Computed values

* Cs1 Nb3 S6 in P-31m: DFT (r2SCAN) reflectance contrast between polarisations at 555 nm 4 points